First-principles data

r2SCAN gives Pb3 Si3 Sn2 in Cmm2 a density of states within about 0.2 eV of the Fermi level of 0.115 states/eV per atom. r2SCAN predicts that pyrite-type GeN2 (+1% biaxial strain in the (001) plane) has a density of 6.431 g/cm³, a mean distance to the nearest neighbour of 1.638 Å, a shortest distance from Ge to its first shell of neighbours of 2.001 Å, a longest distance from Ge to its first shell of neighbours of 2.030 Å and a strain normal to the (001) plane of -0.476 %. PET-MAD-S 1.6 (machine-learned potential) gives In1 V2 in I4/mmm (-2% biaxial strain in the (001) plane) a volume of 16 Å³/atom. rVV10 predicts that HfMn2S6 in P-3m1 has a volume of 20 Å³/atom. r2SCAN predicts that MgZrRu4 in F-43m (+2% biaxial strain in the (001) plane) has a density of 8.916 g/cm³, a mean distance to the nearest neighbour of 2.681 Å, a shortest distance from Mg to its first shell of neighbours of 2.941 Å, a longest distance from Mg to its first shell of neighbours of 3.158 Å and a strain normal to the (001) plane of -2.965 %. PBEsol gives FeNi3Al4 in P4/mmm (+2.4% biaxial strain in the (100) plane) a lowest optical phonon at the zone centre (negative if imaginary) of 117.0 cm⁻¹. PBEsol gives In5 P4 Sb1 in Cm (+1% uniaxial strain along [100]) a volume of 27 Å³/atom. HSE06 gives Mo4 Nb1 W1 in Cmm2 a density of states within about 0.2 eV of the Fermi level of 0.412 states/eV per atom. PET-OMat-S (machine-learned potential) gives As2 Ba1 Cd1 Sr1 in Cmc21 (-3% biaxial strain in the (001) plane) an energy relative to the unstrained cell of 13.99 meV/atom and a mean in-plane stress, positive in tension of -2.447 GPa. rVV10 gives As1 F6 N1 S2 in C2/m (at 0.5 GPa) a lowest optical phonon at the zone centre (negative if imaginary) of 57.72 cm⁻¹. PBEsol predicts that Cd2 Na1 S1 Sc1 Se3 in Cm (remark: without LO-TO splitting) has a top optical phonon of 344 cm-1. r²SCAN+rVV10 predicts that Br2 Pb2 S1 in R-3m has a hole mass (harmonic mean over directions) of 0.481 m_e. GFN1-xTB (tight binding) predicts that InAl3P4 in Amm2 has a volume of 23 Å³/atom. PBEsol predicts that As1 Cd1 Sb1 Sr2 in Cmc21 has a calculated smallest direct gap of 0.369 eV. PBEsol gives AgCdCl3 in C2/m a bulk modulus of 26 GPa. PBEsol predicts that LaSc4 in I4/mmm has an elastic Debye temperature of 254.5 K. r²SCAN+D3(BJ)-ATM predicts that Cs4Au2PAs in Amm2 (remark: doubtful) has a mean electronic relative permittivity of 6.307 and a long-wavelength refractive index (mean over directions) of 2.511. PET-OMAD-S (machine-learned potential) gives Sn2GeSi in P-4m2 a lowest optical phonon at the zone centre (negative if imaginary) of 54.03 cm⁻¹. LDA gives Cl6 Cs2 Rb1 Rh1 in Fm-3m (+4.5% shear strain between [110] and [001]) an energy relative to the unstrained cell of 0.776 meV/atom and a shear stress of 0.191 GPa. PBEsol predicts that In2Al5As4Bi3 in R3m (+0.8% uniaxial strain along [1-100]) (remark: without LO-TO splitting) has a top optical phonon of 349 cm-1. PET-OMAD-S (machine-learned potential) predicts that La1 Li1 Rh1 Sb1 in F-43m (remark: without LO-TO splitting) has a top optical phonon of 283 cm-1. HSE06 predicts that Ag2 Ge1 Hg1 Se2 Te2 in Fmm2 (remark: doubtful: it includes the strain energy of another functional's geometry) has an energy of formation of -0.2 eV/atom. PBEsol predicts that Ca1 Cd1 Se4 Zn2 in Pmm2 (remark: doubtful) has a mean electronic relative permittivity of 6.521 and a long-wavelength refractive index (mean over directions) of 2.554. PET-MAD-S 1.6 (machine-learned potential) predicts that 3C-carborundum in F-43m (+1.5% biaxial strain in the (110) plane, other dimensions held) has an energy relative to the unstrained cell of 7.922 meV/atom and a mean in-plane stress, positive in tension of 7.813 GPa.